Simulation summary

| Compound | Symmetry | Case | Theory | Remark | Result |
|---|---|---|---|---|---|
| YAG (Y3Al5O12) | No. 230 | vanadium-for-Al substitution, Wyckoff site 16a, coordination number 6 with O ligands, mean distance 1.92 Å, each chemical potential equal to the energy per atom of the pure element | HSE06 | a hybrid suits this metal reservoir poorly; not checked against measurements | E_form (E_F at midgap) 0.84 eV; lowest-formation-energy charge state at midgap 0.00 e; defect formation energy at the valence band maximum (q = +2) -3.24 eV; defect formation energy at the valence band maximum (q = +1) -1.93 eV; defect formation energy at the valence band maximum (q = 0) 0.84 eV; defect formation energy at the valence band maximum (q = -1) 5.91 eV |
| galena (PbS) | No. 225 | Sn-for-S substitution (SnS), using elemental reference phases for the atomic chemical potentials | r2SCAN+rVV10 with HSE06 band edges | a lower state may be missing; not checked against measurements | E_form (E_F at midgap) 3.27 eV; lowest-formation-energy charge state at midgap -2 e |
| α-TeO2 | - | Cd-for-Te substitution (CdTe), using elemental reference phases for the atomic chemical potentials | r2SCAN with HSE06 band edges | not checked against measurements | E_form (E_F at midgap) 0.07 eV; lowest-formation-energy charge state at midgap -2 e |
| zinc-blende ZnTe | - | Se-for-Te substitution (SeTe), using elemental reference phases for the atomic chemical potentials | rev-vdW-DF2 with HSE06 band edges | not checked against measurements | E_form (E_F at midgap) -0.50 eV; lowest-formation-energy charge state at midgap 0.00 e |
| cubic ordered Ga0.25Al0.75P | No. 215 | Nb-for-Ga substitution (NbGa), atomically ordered alloy, each species in equilibrium with its pure elemental phase | r2SCAN with HSE06 band edges | not checked against measurements | E_form (E_F at midgap) 1.67 eV; lowest-formation-energy charge state at midgap 0.00 e |
| 3R-MoS2 | R3m | interstitial K, with the pure elements as reservoirs | HSE06 | a lower state may be missing; not checked against measurements | E_form (E_F at midgap) 1.32 eV; lowest-formation-energy charge state at midgap 1 e; defect formation energy at the valence band maximum (q = +1) 0.67 eV |
| B-Nb2O5 | No. 15 | Ce-for-Nb substitution (CeNb), dopant-favourable growth limit, (Δμ_Ce, Δμ_Nb) = (-8.97, -7.36) eV with respect to the elements | r2SCAN with HSE06 band edges | not checked against measurements | E_form (E_F at midgap) 1.85 eV |
| triclinic ordered GeSe0.75S0.25 | No. 2 | Mn interstitial (Mn_i), atomically ordered alloy, each species in equilibrium with its pure elemental phase | rev-vdW-DF2 with HSE06 band edges | a lower state may be missing; not checked against measurements | E_form (E_F at midgap) 1.08 eV; lowest-formation-energy charge state at midgap 1 e |
| orthorhombic Si2CN4 | No. 41 | Be-for-Si substitution (BeSi), using elemental reference phases for the atomic chemical potentials | rev-vdW-DF2 with HSE06 band edges | not checked against measurements | E_form (E_F at midgap) 1.26 eV; lowest-formation-energy charge state at midgap -2 e |
| ordered Hf0.5Zr0.5O2 | No. 2 | Sr-for-Hf substitution (SrHf), atomically ordered alloy, each species in equilibrium with its pure elemental phase | r2SCAN with HSE06 band edges | not checked against measurements | E_form (E_F at midgap) 4.87 eV; lowest-formation-energy charge state at midgap -2 e |
| cubic ordered Ga0.875Al0.125As | No. 216 | Sn-for-Al substitution (SnAl), atomically ordered alloy, each species in equilibrium with its pure elemental phase | rev-vdW-DF2 with HSE06 band edges | not checked against measurements | E_form (E_F at midgap) 1.29 eV; lowest-formation-energy charge state at midgap 1 e |
| rhombohedral BaTiO3 | R3m | interstitial Na, with the pure elements as reservoirs | r2SCAN with HSE06 band edges | a lower state may be missing; not checked against measurements | E_form (E_F at midgap) 1.80 eV; lowest-formation-energy charge state at midgap 1 e |
| cubic ordered In0.25Al0.75P | No. 215 | B-for-In substitution (BIn), atomically ordered alloy, each species in equilibrium with its pure elemental phase | HSE06 | not checked against measurements | E_form (E_F at midgap) 1.24 eV; lowest-formation-energy charge state at midgap 0.00 e; defect formation energy at the valence band maximum (q = 0) 1.24 eV |
| Ga3AlP4 | P-43m | Nb on Al's site, an ordered alloy, with the pure elements as reservoirs | rev-vdW-DF2 with HSE06 band edges | not checked against measurements | E_form (E_F at midgap) 2.43 eV; lowest-formation-energy charge state at midgap 0.00 e |
| ferroelectric LiTaO3 | - | Bi-for-Ta substitution (BiTa), using elemental reference phases for the atomic chemical potentials | rev-vdW-DF2 with HSE06 band edges | not checked against measurements | E_form (E_F at midgap) 7.95 eV; lowest-formation-energy charge state at midgap 0.00 e |
| zinc-blende ZnS | F-43m | interstitial P, with the pure elements as reservoirs | r2SCAN with HSE06 band edges | a lower state may be missing; not checked against measurements | E_form (E_F at midgap) 3.85 eV; lowest-formation-energy charge state at midgap 0.00 e |
| 2H-MoTe2 | - | Au-for-Mo substitution (AuMo), using elemental reference phases for the atomic chemical potentials | r2SCAN+rVV10 with HSE06 band edges | not checked against measurements | E_form (E_F at midgap) 3.39 eV; lowest-formation-energy charge state at midgap 0.00 e |
| cubic Dy2O3 | - | Ba-for-Dy substitution (BaDy), Wyckoff site 8a, coordination number 6 with O ligands, mean distance 2.28 Å, each chemical potential equal to the energy per atom of the pure element | rev-vdW-DF2 with HSE06 band edges | the guest's 4f shell is frozen; not checked against measurements | E_form (E_F at midgap) 3.49 eV; lowest-formation-energy charge state at midgap -1 e |
| cubic ordered AlSb0.125As0.875 | No. 216 | Ge-for-As substitution (GeAs), ordered alloy, 24g site, 4 Al nearest neighbours at a mean 2.47 Å, elemental reservoirs | r2SCAN with HSE06 band edges | not checked against measurements | E_form (E_F at midgap) 1.76 eV; lowest-formation-energy charge state at midgap -1 e |
| triclinic ordered GeSe0.25S0.75 | No. 2 | Ag interstitial (Ag_i), atomically ordered alloy, each species in equilibrium with its pure elemental phase | r2SCAN+rVV10 with HSE06 band edges | a lower state may be missing; not checked against measurements | E_form (E_F at midgap) 1.27 eV; lowest-formation-energy charge state at midgap 1 e |
| luzonite Ga0.75Al0.25As | - | Li-for-Ga substitution (LiGa), atomically ordered alloy, each species in equilibrium with its pure elemental phase | HSE06 | not checked against measurements | E_form (E_F at midgap) 0.89 eV; lowest-formation-energy charge state at midgap -2 e; defect formation energy at the valence band maximum (q = 0) 1.90 eV; defect formation energy at the valence band maximum (q = -1) 2.05 eV; defect formation energy at the valence band maximum (q = -2) 2.56 eV |
| w-InN | - | Pd interstitial (Pd_i), using elemental reference phases for the atomic chemical potentials | rev-vdW-DF2 with HSE06 band edges | an unsure finite-size correction; a lower state may be missing; not checked against measurements | E_form (E_F at midgap) 2.92 eV; lowest-formation-energy charge state at midgap 2 e |
| 1T-HfS2 | P-3m1 | interstitial Ti, with the pure elements as reservoirs | rev-vdW-DF2 with HSE06 band edges | a lower state may be missing; not checked against measurements | E_form (E_F at midgap) -2.17 eV; lowest-formation-energy charge state at midgap 3 e |
| cubic ordered In0.25Al0.75As | No. 215 | Na-for-In substitution (NaIn), atomically ordered alloy, each species in equilibrium with its pure elemental phase | HSE06 | not checked against measurements | E_form (E_F at midgap) 1.85 eV; lowest-formation-energy charge state at midgap -2 e; defect formation energy at the valence band maximum (q = 0) 2.58 eV; defect formation energy at the valence band maximum (q = -2) 4.00 eV |
| wurtzite CdSe | No. 186 | Mn-for-Cd substitution (MnCd), using elemental reference phases for the atomic chemical potentials | HSE06 | a hybrid suits this metal reservoir poorly; not checked against measurements | E_form (E_F at midgap) -1.15 eV; lowest-formation-energy charge state at midgap 0.00 e; defect formation energy at the valence band maximum (q = 0) -1.15 eV |
| tetragonal ordered Mg0.5Zn0.5Se | No. 115 | Ta interstitial (Ta_i), atomically ordered alloy, each species in equilibrium with its pure elemental phase | r2SCAN+rVV10 with HSE06 band edges | a lower state may be missing; not checked against measurements | E_form (E_F at midgap) 3.48 eV; lowest-formation-energy charge state at midgap 2 e |
| tellurobismuthite (Bi2Te3) | - | Re-for-Bi substitution (ReBi), using elemental reference phases for the atomic chemical potentials | HSE06 | a hybrid suits this metal reservoir poorly; not checked against measurements | E_form (E_F at midgap) 1.84 eV; lowest-formation-energy charge state at midgap 1 e; defect formation energy at the valence band maximum (q = +1) 1.41 eV; defect formation energy at the valence band maximum (q = 0) 2.10 eV |
| monoclinic Al7BN8 | No. 8 | Br-for-N substitution (BrN), ordered alloy, lattice site 2a, coordination shell B ×1, Al ×3 at avg. 1.83 Å, μ_i = μ_i(pure element) | r2SCAN with HSE06 band edges | a lower state may be missing; not converged with the cell's size; not checked against measurements | E_form (E_F at midgap) 4.58 eV; lowest-formation-energy charge state at midgap 2 e |
| Mg3CdTe4 | P-43m | Ta on Cd's site, an ordered alloy, with the pure elements as reservoirs | HSE06 | a hybrid suits this metal reservoir poorly; not checked against measurements | E_form (E_F at midgap) 2.72 eV; lowest-formation-energy charge state at midgap 1 e; defect formation energy at the valence band maximum (q = +3) 0.63 eV; defect formation energy at the valence band maximum (q = +2) 0.73 eV; defect formation energy at the valence band maximum (q = +1) 1.35 eV; defect formation energy at the valence band maximum (q = 0) 3.48 eV |
| monoclinic As2Se3 | P21/c | Au on As's site, on the 4e site with 3 Se neighbours at a mean 2.43 Å, with the pure elements as reservoirs | r2SCAN+rVV10 with HSE06 band edges | not checked against measurements | E_form (E_F at midgap) 1.36 eV; lowest-formation-energy charge state at midgap -1 e |
| cubic ordered Mg0.125Zn0.875Se | No. 216 | Ru interstitial (Ru_i), atomically ordered alloy, each species in equilibrium with its pure elemental phase | HSE06 | a lower state may be missing; a hybrid suits this metal reservoir poorly; not checked against measurements | E_form (E_F at midgap) 2.71 eV; lowest-formation-energy charge state at midgap 1 e; defect formation energy at the valence band maximum (q = +2) 0.50 eV; defect formation energy at the valence band maximum (q = +1) 1.46 eV; defect formation energy at the valence band maximum (q = 0) 3.18 eV |